Computed values

| crystal | space group | system | theory | remark | result |
|---|---|---|---|---|---|
| bare Ru(0001) | - | ordered monolayer of the carboxylic acid C19H38O2 (R-COOH → RCOO* + ½ H2, R = octadecyl), 3.97 molecules per nm², 1 per cell | optB88-vdW on rev-vdW-DF2 geometries | not checked against measurements | reaction energy per molecule (from the uncoated surface and the gas, negative if favourable) -3.48 eV |
| cyclo[CH2CH2CH2CH2CH2]* → cyclo[CH2CH2CH2CH2CH]* + H* on the Sc/Si-terminated ScSi(010) surface (axes c < a < b) | - | - | r²SCAN+rVV10//rev-vdW-DF2 | not checked against measurements | reaction energy (each species adsorbed separately) -0.10 eV |
| cubic Y2O3 | #206 | Ge on the Y site, charge 0, spin 1/2, on the Y site with 6 O at a mean 2.28 Å, about C3 symmetry, nucleus: Y with 6 O at 2.18 to 2.36 Å, 4.22 Å from the atom with the most spin, mean of 3 alike | DFT-HSE06 | this charge is never the stable one; the isotropic part lacks core polarization | isotropic ⁸⁹Y hyperfine coupling a -0.34 MHz; axial ⁸⁹Y hyperfine coupling b (A∥ = a + 2b) -0.09 MHz |
| a single Mn adatom on Rh(111) under 3% of biaxial tension | - | - | DFT-PBEsol | - | distance to the nearest Rh atom (at the easiest hop's saddle) 2.36 Å; height above the clean surface's outermost atom (at the easiest hop's saddle) 1.82 Å; Bader charge (at the easiest hop's saddle) 0.61 e; magnitude of its Hirshfeld spin moment (at the easiest hop's saddle) 4.20 μB |
| hydroxyl-covered monoclinic HfO2(-111) with OH densities of 2.3 nm⁻² (terminal) and 2.3 nm⁻² (bridging) | - | surface O atom (bonded to 3 Hf, and to Ti of the adsorbate; 1.2 Å below the adsorbate-free surface's top heavy atom) beside intact adsorbed TiF4, adsorbed at an areal density of 0.76/nm² | r²SCAN ΔSCF on r²SCAN+rVV10 geometries | its lab check passed, but had no case like this | core-level O 1s binding energy (from the vacuum level of the adsorbate-free surface, calibrated to one measured line) 535.43 eV; core-level O 1s binding-energy shift (relative to the substrate's own line) 0.23 eV; initial-state part of the O 1s shift (relative to the substrate's own line) 0.14 eV; final-state (screening) part of the O 1s shift (relative to the substrate's own line) 0.09 eV |
| β-Si3N4(0001) functionalized with NH2 at 6.0/nm² and NH at 6.0/nm² | - | band of the wag of CH2 bonded to two C (mixed with the bend of CH bonded to two C and Ru; C-C stretch of CH bonded to two C and Ru; one mode per cell) at the reacting site after the step N-H* + Ru(EtCp)(dmpd) → N-Ru(EtCp)* + Hdmpd (dmpd = 2,4-dimethylpentadienyl), simulation cell of 1.5 nm² | rev-vdW-DF2 | not checked against measurements; the product may have lower forms | infrared intensity (per cell, field normal to the surface) 4.5 km/mol |
| ordinary near-interface As–As bond in Al2O3/GaAs(001) (As-terminated substrate) | - | 1.0 Å into the GaAs from interface 1, the upper As-terminated (001) face of GaAs against Al2O3, total charge 0, reaction: As-As + NH3 → As-NH2 + H-As | DFT-HSE06 | one path at one site in one model; the products have a lower arrangement; not checked against measurements | reverse barrier 0.11 eV; reaction energy (final less initial state) 2.04 eV |
| baddeleyite (ZrO2) | - | Si on the Zr site paired with an O vacancy defect, charge +1, spin 1/2, on the O site with 3 Zr at a mean 2.09 Å, about C1 symmetry, nucleus: O with 4 Zr at 2.16 to 2.35 Å, 5.96 Å from the atom with the most spin | DFT-HSE06 | this charge is never the stable one | isotropic ¹⁷O hyperfine coupling a -18.2 MHz; axial ¹⁷O hyperfine coupling b (A∥ = a + 2b) -1.27 MHz; quadrupole coupling eQVzz/h of ¹⁷O -1.16 MHz; field-gradient asymmetry η 0.30; net spin on the atom (in its Voronoi cell) 0.013 electrons; net s spin on the atom (in its PAW sphere) 0.002 electrons |
| hexagonal AlN | #186 | substitutional Mg on the Al site at a perfect basal ⟨a⟩ screw dislocation, Burgers vector 1/3⟨11-20⟩, line along ⟨11-20⟩, core structure: shuffle set, in the middle of a six-membered ring, one defect per 12.4 Å of line | DFT-r2SCAN | not checked against measurements | transition level above the bulk valence band (0/-1, at the core) 0.76 eV; transition level above the bulk valence band (0/-1, in the bulk) 0.29 eV |
| gaseous VCl3(NCO) | - | name: trichloro(isocyanato)vanadium | CCSD(T)//ωB97X-D3(BJ) | not checked against measurements; a large triples correction | vertical ionization energy 8.82 eV; adiabatic ionization energy 8.66 eV; vertical electron affinity 3.38 eV; adiabatic electron affinity 3.93 eV; anion vertical detachment energy 4.39 eV |
| CO adsorbed on bare α-Al2O3(1-102) | - | coverage 0.82 per nm², intact | r²SCAN+rVV10 | - | deformation energy of the surface 0.08 eV; deformation energy of the adsorbate 0.00 eV; interaction energy of the deformed adsorbate and surface -0.80 eV; nonlocal dispersion term of the adsorption energy -0.13 eV; zero-point energy change on adsorption 0.06 eV; highest harmonic wavenumber of the adsorbate 2237 cm-1 |
| V_O defect in the interface region of HfO2 on GaN(0001) | - | 0.8 Å into the amorphous HfO2 from interface 1, the Ga face, (0001), of GaN against HfO2, total charge +2, reaction: H in the O vacancy + H on a nearby anion → the vacancy + H2 | HISS | one path at one site in one model; may include a change elsewhere in the stack; not checked against measurements | reverse barrier 0.43 eV |